Computed values

At the DFT-LDA level, α-SnO [P4/nmm] (remark: doubtful: it includes the strain energy of another functional's geometry) shows an enthalpy of formation of -1.52 eV per atom. In experiments on it, the formation enthalpy is -285.8 kJ/mol (romarchite).

At the LAK level, BiNaTe2 [#141] (remark: doubtful: it includes the strain energy of another functional's geometry) shows an enthalpy of formation of -0.49 eV per atom.

According to LAK, BiHfSrKO6 [#129] (remark: doubtful: it includes the strain energy of another functional's geometry) has an enthalpy of formation of -2.49 eV per atom.

According to AM05, manganese nickel nitride [#115] (remark: doubtful: it includes the strain energy of another functional's geometry) has an enthalpy of formation of -0.28 eV per atom.

At the optB88-vdW level, β-gallium nitride shows an enthalpy of formation of -0.75 eV per atom. In experiments on GaN (P63mc), the formation enthalpy is -37.7 kcal/mol (N2 equilibrium pressure).

According to DFT-LDA, ZnNaMn6N2 [#123] has an enthalpy of formation of -0.12 eV per atom.

At the PBEsol+D3(BJ) level, Cd4SSeTe2 [#111] (remark: doubtful: it includes the strain energy of another functional's geometry) shows an enthalpy of formation of -0.38 eV per atom.

According to WC, PtNi3Zn4 [R3] (remark: doubtful: it includes the strain energy of another functional's geometry) has an enthalpy of formation of -0.20 eV per atom.